Computed values

K$_{3}$Cu$_{5}$Se$_{5}$ in C222$_{1}$, orthorhombic; r²SCAN+rVV10; formation energy: -0.57 eV per atom
KGaTe$_{2}$ in C2, monoclinic; r²SCAN+rVV10; formation energy: -0.83 eV per atom
HfTiCuAl$_{5}$ in Pmm2, orthorhombic; DFT (r2SCAN); formation energy: -0.44 eV per atom
SrMgZn2O4 in Pmn21; DFT (r2SCAN); formation energy: -2.23 eV per atom
Mg$_{4}$SnW$_{2}$O$_{12}$ in R$\bar{3}$, rhombohedral; DFT (r2SCAN); formation energy: -2.56 eV per atom
PbSe$_{4}$ in P2$_{1}$2$_{1}$2$_{1}$, orthorhombic; r²SCAN+rVV10; formation energy: -0.23 eV per atom
Rh5SnSi2 in I4/mcm; DFT-PBEsol; formation energy: -0.61 eV per atom
YZn$_{5}$ in P6/mmm, hexagonal; DFT (r2SCAN); formation energy: -0.35 eV per atom
ThB$_{2}$C in Pmma, orthorhombic; r²SCAN+rVV10; formation energy: -0.59 eV per atom
AlRhSe$_{3}$ in R3m, rhombohedral; r²SCAN+rVV10; formation energy: -0.71 eV per atom
CdBe3Te4 in Pmn21; hybrid DFT (HSE06); formation energy: -0.49 eV per atom
2H-VTe$_{2}$; r²SCAN+rVV10; formation energy: -0.41 eV per atom